Calculated properties

Pt(CH₂CHCH₂)₂ + Ga(CH₃)₃ → Pt(CH₂CHCH₂)(CH₃) + Ga(CH₂CHCH₂)(CH₃)₂ (gas-phase ligand exchange)
functional: ωB97X-D3(BJ)
distance between the Pt and C atoms of the reacting bond in the first reactant: 2.11 angstrom
Mayer bond order of the reacting Pt-C bond in the first reactant: 1.77
q_Hirshfeld(Pt) in the first reactant: 0.27 e
length of the reacting Ga–C bond in the second reactant: 1.97 angstrom
Mayer bond order in reactant 2 of the Ga–C bond involved in the reaction: 1.03
Hirshfeld charge on Ga in the second reactant: 0.52 e

the gas-phase protolysis Pt(CH3)F(CO)2 + HF → PtF2(CO)2 + CH4
functional: ωB97X-D3(BJ)
distance between the Pt and C atoms of the reacting bond in the first reactant: 2.05 angstrom
Mayer bond order of the reacting Pt-C bond in the first reactant: 0.91
q_Hirshfeld(Pt) in the first reactant: 0.34 e
length of the reacting H–F bond in the second reactant: 0.93 angstrom
Mayer bond order in reactant 2 of the H–F bond involved in the reaction: 0.97